According to r2SCAN+rVV10, hexagonal wurtzite GaN containing scandium on 50% of cation sites, arranged as whole columns along [0001] (Ga24Sc24N48 cell at zero stress, most favorable ferroelectric switching path found without constraints in 48 formula units) (remark: not checked against measurements) has an energy barrier to polarisation reversal, ΔE_b of 63.6 meV per formula unit.